First-principles data

At the PBEsol level, the (11-20) surface of anti-CdCl2-type Cs2O (R-3m) (6.2 Å film) shows an ionization energy of 2.41 eV.